DFT results

According to r2SCAN, the (001) tetragonal RuSn2Ba4O10 surface (I4/mmm, tetragonal) (remark: on (001), O next to Ba, H to Ba and O) has a barrier to splitting adsorbed H2O in r2SCAN of 0.09 eV and a transition-state energy for splitting H2O in r2SCAN of -0.72 eV. According to r2SCAN, Co4GeP3 (P21/m) has a shear modulus of 114 GPa and a Young's modulus of 287 GPa. According to r2SCAN, GdCu18In9Ga8O36 (P3m1) (remark: the magnetic order is undecided) has a largest atomic moment of 6.84 μB. According to r2SCAN, monoclinic CoFe3MnAs4 (Cm, monoclinic) has a density of 7.27 g/cm³, a cohesive energy of 3.84 eV/atom and a states at Fermi level of 0.434 per eV per atom. According to r²SCAN+rVV10, L21 GaVRu2 has an energy of formation of -0.56 eV/atom. According to r²SCAN+rVV10, the (211) surface of orthorhombic Cs2C2O4 (dicesium oxalate) (Pbam, orthorhombic) has a surface energy of 0.33 J/m2. According to PBEsol, orthorhombic Bi2Ca5SrBaSiO6 (Cmcm, orthorhombic) has a shear modulus of 31 GPa and a Young's modulus of 79 GPa. At the r²SCAN+rVV10 level, monoclinic ThAg2Ba2Te5 (C2/m, monoclinic) shows a net moment of 0.00 μB/atom. At the r2SCAN level, orthorhombic Sc5As4Se (Immm, orthorhombic) (remark: 99% if the elements aren't told apart) shows a share of the equilibrium shape on its main form of face of 65 %. According to r2SCAN, tetragonal Y4Ge2N (I4/mmm, tetragonal) has a net moment of 0.00 μB/atom. According to r2SCAN, sillimanite (Al2SiO5) (Pnma, orthorhombic) has an energy of formation of -3.20 eV/atom. Measurements on it find a formation enthalpy of -2587.8 kJ/mol (sillimanite, 298 K). At the r2SCAN level, orthorhombic RuZrTe (Pnma, orthorhombic) shows an energy of formation of -0.57 eV/atom. At the HSEsol level, HfNI (Pmmn) shows a volume of 23.9 Å³/atom. At the r2SCAN level, triclinic Ga3ZnON3 (P1, triclinic) shows a density of 6.00 g/cm³, an energy above competing phases of 32 meV/atom and a cohesive energy of 4.27 eV/atom. At the r2SCAN level, tetragonal GaFeBSe4 (I-4, tetragonal) shows a volume of 22.1 Å³/atom. According to r²SCAN+rVV10, trigonal InBiTeO6 (P312, trigonal) has a bulk modulus of 142 GPa. At the r²SCAN+U level, orthorhombic SnTi4MnO12 (Cmmm, orthorhombic) shows a net moment of 0.00 μB/atom. According to r²SCAN+rVV10, tetragonal Ga2MgGeP4 (I-4, tetragonal) has a density of 3.57 g/cm³, an energy above competing phases of 40 meV/atom and a cohesive energy of 3.68 eV/atom. At the r2SCAN level, orthorhombic SrCs2Br4 (Cmce, orthorhombic) shows a density of 3.51 g/cm³, an energy above competing phases of 16 meV/atom and a cohesive energy of 3.42 eV/atom. According to r²SCAN+rVV10, monoclinic ordered AgAlSe0.5S1.5 (C2, monoclinic) has a bulk modulus of 69 GPa. According to r2SCAN, the (10-1) monoclinic RuZrRhScTe2 surface (P21/m, monoclinic) (remark: on the Te side of (10−1), next to Rh and Sc) has an energy of CH4's fragments side by side in r2SCAN of 0.13 eV. At the r2SCAN level, the (100) surface of orthorhombic CuTaN2 (copper tantalum nitride) (Pna21, orthorhombic) shows a surface energy of 1.33 J/m2. At the r2SCAN level, the (11-2) monoclinic TaLu4C4 surface (C2/m, monoclinic) shows a surface energy of 1.20 J/m2. According to r²SCAN+rVV10, KYGeS3 (Pnma) has an energy of formation of -1.52 eV/atom.